DFT results

Calculations on intergranular diffusion of Si along the Σ5 (210)[001] symmetrical tilt boundary in fcc Cu with r²SCAN (remark: this method missed its lab check) yield an energy of the segregated solute minus that at its most stable site in bulk Cu of -0.38 eV.